[transition-state theory on optB88-vdW//r2SCAN+rVV10] methylated a-SiO2 (SiOCH model) with 2.8 Si-CH3 and 1.4 OH per nm², reaction C-H* + RuO4 → C-(RuO4·H)* at a full inhibitor layer of HCOOH (bound by HCOOH + OH* → CHO2* + H2O; 1.4 per nm²), less one molecule per cell,, 1.45 nm² cell, gas at 10 Pa (remark: not checked against measurements; one patch of a glass that a learned potential made; the slab may have a lower form; with estimated vibrations): log10 of the rate constant from the adsorbed state in s⁻¹ at 250 °C = -0.2